Computed values

We ran DFT-r2SCAN on amorphous Si38Al32Y30 oxide (remark: a learned potential made the glass) and found that its static relative permittivity is 10.466.
We ran DFT-r2SCAN on a-Ge29As40Te31 (remark: a learned potential made the glass) and found that its static relative permittivity is 20.628.
When amorphous 36.1Ga2O3·46.3SnO2·17.7SiO2 is calculated with DFT-r2SCAN (remark: a learned potential made the glass), the static relative permittivity is 11.747.
When amorphous 51TiO2·30BaO·11GeO2·8SiO2 is calculated with DFT-r2SCAN (remark: a learned potential made the glass), the static relative permittivity is 15.922.
We ran DFT-r2SCAN on a-Ge10Sb35Se55 (remark: a learned potential made the glass) and found that its static relative permittivity is 23.874.
We ran DFT-r2SCAN on a-Si21C51H28 (mass density 2.037 g cm⁻³) (remark: a learned potential made the glass) and found that its static relative permittivity is 10.556.
When amorphous Ta54Ba31Zr15 oxide is calculated with DFT-r2SCAN (remark: a learned potential made the glass), the static relative permittivity is 16.861.
When amorphous 60.5Nb2O5·20.2TiO2·7.6Bi2O3·11.8ZrO2 is calculated with DFT-r2SCAN (remark: a learned potential made the glass), the static relative permittivity is 22.935.
When amorphous 63.7Y2O3·13.3Al2O3·23HfO2 is calculated with DFT-r2SCAN (remark: a learned potential made the glass), the static relative permittivity is 17.113.
We ran r2SCAN+rVV10 on amorphous Si25Te50S25 (remark: a learned potential made the glass) and found that its static relative permittivity is 10.8.
We ran DFT-r2SCAN on amorphous 46.5SiO2·37.2HfO2·16.3Ta2O5 (remark: a learned potential made the glass) and found that its static relative permittivity is 11.500.
We ran DFT-r2SCAN on a-Ge6As39Te55 (remark: a learned potential made the glass) and found that its static relative permittivity is 20.058.
We ran DFT-r2SCAN on amorphous 26.6Ta2O5·38HfO2·19SrO·16.5ZrO2 (remark: a learned potential made the glass) and found that its static relative permittivity is 17.585.
When amorphous 56.2Ta2O5·43.8WO3 is calculated with DFT-r2SCAN (remark: a learned potential made the glass), the static relative permittivity is 16.977.
We ran DFT-r2SCAN on amorphous Al68Ba32 oxide (remark: a learned potential made the glass) and found that its static relative permittivity is 11.116.
We ran DFT-r2SCAN on amorphous 68.2Al2O3·13.6B2O3·18.2SiO2 (remark: a learned potential made the glass) and found that its static relative permittivity is 7.359.
We ran DFT-r2SCAN on amorphous As37Ge28Se35 (remark: a learned potential made the glass) and found that its static relative permittivity is 14.496.
When a-Ge10Si19Te17Se54 is calculated with DFT-r2SCAN (remark: a learned potential made the glass), the static relative permittivity is 8.292.
When amorphous 51Nb2O5·49Ta2O5 is calculated with DFT-r2SCAN (remark: a learned potential made the glass), the static relative permittivity is 22.280.
When amorphous 70SnO2·30MgO is calculated with DFT-r2SCAN (remark: a learned potential made the glass), the static relative permittivity is 13.535.
We ran DFT-r2SCAN on amorphous 72.6SiO2·24.2Al2O3·3.2B2O3 (remark: a learned potential made the glass) and found that its static relative permittivity is 4.746.
We ran DFT-r2SCAN on a-Ge20Sb24Te26Se30 (remark: a learned potential made the glass) and found that its static relative permittivity is 28.101.
When amorphous Hf53Si24Al23 oxide is calculated with DFT-r2SCAN (remark: a learned potential made the glass), the static relative permittivity is 12.417.
We ran DFT-r2SCAN on amorphous Hf47Zr30Al23 oxynitride with 31% N (remark: a learned potential made the glass) and found that its static relative permittivity is 21.490.
We ran DFT-r2SCAN on amorphous 37.4Al2O3·37.4TiO2·18.7ZrO2·6.5Bi2O3 (remark: a learned potential made the glass) and found that its static relative permittivity is 16.638.
We ran DFT-r2SCAN on a-Si0.78Mg0.22O0.817N0.642 (remark: a learned potential made the glass) and found that its static relative permittivity is 7.688.
We ran DFT-r2SCAN on amorphous 29Al2O3·27.1TiO2·27.1ZrO2·16.8HfO2 (remark: a learned potential made the glass) and found that its static relative permittivity is 16.011.
We ran DFT-r2SCAN on a-Si36N34H30 (mass density 2.530 g cm⁻³) (remark: a learned potential made the glass) and found that its static relative permittivity is 7.805.
We ran DFT-r2SCAN on a-Si76N24 (mass density 2.488 g cm⁻³) (remark: a learned potential made the glass) and found that its static relative permittivity is 16.066.
We ran DFT-r2SCAN on amorphous 62SiO2·29GeO2·9CaO (remark: a learned potential made the glass) and found that its static relative permittivity is 4.910.
We ran DFT-r2SCAN on amorphous 72.3SiO2·21.3SrO·6.4Al2O3 (remark: a learned potential made the glass) and found that its static relative permittivity is 6.137.
We ran DFT-r2SCAN on amorphous Zn66Ga34 oxide (remark: a learned potential made the glass) and found that its static relative permittivity is 11.847.